Computed values

Q: What does DFT-PBE give for ReMo3S8 (space group Pmm2, orthorhombic) (-4.5% biaxial strain in the (010) plane) (remark: doubtful: the average over energy may be far from the value at the Fermi level itself, and can even change the other way)?
A: The D(E) averaged from about 0.4 eV below to about 0.4 eV above EF is 0.212 states/eV per atom.

Task: estimate the PET-OMAD-S (machine-learned potential) result for GeSi7 (space group Pm, monoclinic).
Answer: Debye temperature (elastic) 506.7 K